r²SCAN gives the (1 1 0) Se₄Ti₃ surface (space group C2/m) (6.7 Å thick film) an E_surf of 0.77 J m⁻².

HISS predicts that the (101̄0) PdSe₂Zr₆ surface (space group P6̄2m) (12.9 Å thick film) (remark: doubtful: it includes the strain energy of another functional's geometry) has an E_surf of 1.36 J m⁻².

HSE06 gives the (11-20) surface of K3Cl2I (space group P-3m1) (11.4 Å film) an E_surf of 0.21 J m⁻².

LDA gives the (10-10) surface of Mo2Zn (space group P-3m1) (7.7 Å film) (remark: doubtful: it includes the strain energy of another functional's geometry) an E_surf of 3.27 J m⁻².

GGA-PBEsol predicts that the (111) surface of NbW (space group Fd-3m) (7.4 Å film) has an E_surf of 3.31 J m⁻².

GGA-PBEsol predicts that the (0 0 1) ordered Hf₀.₅Ti₀.₅N surface (space group I4₁/amd) (6.5 Å thick film) has an E_surf of 1.59 J m⁻².

PET-MAD-S 1.6 (machine-learned potential) predicts that the (001) surface of VP4 (space group C2/c) (8.1 Å film) has an E_surf of 0.96 J m⁻².

SevenNet-0 (machine-learned potential) gives the (110) surface of CrFeSi (space group F-43m) (16.8 Å film) an E_surf of 1.81 J m⁻².